First-principles data

## LaRuSi₂ in P2₁/m, (010) surface, 8.2 Å film
hybrid DFT (HSE06) results
density of electronic states g(E) within roughly 0.2 eV on either side of the Fermi level: 0.320 states/eV per atom